Calculated properties

Q: What does MS-PBEl give for ZrPbO4 (space group I41/a)?
A: The harmonic average of the effective mass of holes over crystal directions is 3.092 m_0.

Task: estimate the TASK result for InGa2AlSb4 (space group P3m1).
Answer: harmonic average of the effective mass of holes over crystal directions 0.122 m_0

Task: estimate the DFT-PBEsol result for GePb2Si2C4Sn (space group P1).
Answer: harmonic average of the effective mass of holes over crystal directions 0.136 m_0, G_H 78.42 GPa, polycrystalline Young's modulus (Hill) 193.3 GPa, maximum zone-centre phonon frequency ω_max of the modelled cell 732.0 1/cm, energy of mixing ΔE_mix (reference states: GeSi₄C₄Sn and GePb₄C₄Sn, both in space group I-4) 26.82 meV atom⁻¹ and Poisson's ratio (Voigt–Reuss–Hill average) 0.233

Task: estimate the DFT-r2SCAN result for Li₂NaSbBr₆ (space group R-3) (remark: doubtful).
Answer: harmonic average of the effective mass of holes over crystal directions 3.000 m_0

Task: estimate the DFT-PBEsol result for SnAu₂BaS₂Se₂ (space group C2).
Answer: harmonic average of the effective mass of holes over crystal directions 0.462 m_0

Q: What does LAK give for Al₃AsSb₂ (space group Imm2)?
A: The harmonic average of the effective mass of holes over crystal directions is 0.238 m_0.

Task: estimate the DFT-PBEsol result for Sn₂Ca₃O₇ (space group Cmmm).
Answer: harmonic average of the effective mass of holes over crystal directions 1.073 m_0

Q: What does DFT-PBEsol give for InAuLi₂Cl₆ (space group R3)?
A: The harmonic average of the effective mass of holes over crystal directions is 1.552 m_0, the G_H is 7.62 GPa, the polycrystalline Young's modulus (Hill) is 20.67 GPa, the elastic constant C11 is 42.48 GPa and the elastic constant C12 is 26.13 GPa.

Task: estimate the DFT-r2SCAN result for BeMgCsBr₅ (space group P1) (remark: doubtful).
Answer: harmonic average of the effective mass of holes over crystal directions 3.553 m_0

Task: estimate the r2SCAN+rVV10 result for HfBiFeCaO₆ (space group R3) (remark: not the ground state).
Answer: harmonic average of the effective mass of holes over crystal directions 1.864 m_0, largest on-site spin moment 4.004 μ_B and energy of mixing ΔE_mix (reference states: CaBi₂HfO₆ and CaFe₂HfO₆, both in space group R3) 22.31 meV atom⁻¹

Task: estimate the DFT-PBEsol result for Sr₂SiN₂F₂ (space group P-3m1) (remark: doubtful).
Answer: harmonic average of the effective mass of holes over crystal directions 3.889 m_0

Task: estimate the optB88-vdW result for ordered Cs₀.₅Na₀.₅MgAs (space group P4mm).
Answer: harmonic average of the effective mass of holes over crystal directions 0.600 m_0

Task: estimate the WC result for PtNaPS₂O₂ (space group Ima2).
Answer: harmonic average of the effective mass of holes over crystal directions 2.268 m_0

Q: What does HISS give for LaY3Ag4Te8 (space group P1)?
A: The harmonic average of the effective mass of holes over crystal directions is 0.415 m_0 and the energy of mixing ΔE_mix (reference states: YAgTe₂ and LaAgTe₂, both in space group P212121) is 3.521 meV atom⁻¹.

Q: What does SCAN give for rhombohedral perovskite potassium niobium oxide (remark: doubtful)?
A: The harmonic average of the effective mass of holes over crystal directions is 1.668 m_0.

Task: estimate the vdW-DF3-opt2 result for PdTlKCl₃Br (space group Pm).
Answer: harmonic average of the effective mass of holes over crystal directions 1.353 m_0, maximum zone-centre phonon frequency ω_max of the modelled cell 317.8 1/cm and energy of mixing ΔE_mix (reference states: Tl₂PdCl₃Br and K₂PdCl₃Br, both in space group Amm2) 1.618 meV atom⁻¹